Formula & Case & Functional & Remark & Highest harmonic wavenumber of H [cm-1] & Bader charge of H [e] \\
\hline
interstitial hydrogen in amorphous InGaZnO4 & charge: -1, H–Ga bond: 1.61 Å, H–Zn bond: 1.75 Å, nearest O to H: 2.53 Å & DFT (r2SCAN) & a learned potential made the glass; this method's wavenumbers just missed their lab check & 1690 & -0.40 \\